DFT results

NaTaO2 in P21/m, (10-1) surface
functional: r²SCAN
surface energy γ: 0.88 J m-2

Po$_2$Te$_3$(10$\bar{1}$7) surface in R$\bar{3}$m
functional: r²SCAN+rVV10
surface energy γ: 0.34 J m-2